titanium–tellurium neutral-atom pair in isolation, lowest electronic state found, relative to the separated-atom limit by scalar-relativistic PBE0 (remark: not checked against measurements) → pair interaction energy at an interatomic distance of 1.2 Å 77.00 eV, pair interaction energy at an interatomic distance of 1.3 Å 51.19 eV, pair interaction energy at an interatomic distance of 1.4 Å 34.07 eV, pair interaction energy at an interatomic distance of 1.5 Å 22.31 eV, pair interaction energy at an interatomic distance of 1.6 Å 13.90 eV, pair interaction energy at an interatomic distance of 1.8 Å 3.788 eV
anatase titanium dioxide, iron on the titanium site, charge +1, spin 3/2, about D2d symmetry, nucleus: O with 3 Ti at 1.93 to 1.98 Å, 3.87 Å from the atom with the most spin, mean of 8 alike by r2SCAN on HSE06 geometries (remark: a lower, rearranged state exists) → ¹⁷O quadrupolar coupling constant C$_Q$ -1.00 MHz, atomic spin population (Voronoi partitioning) 0.005 electrons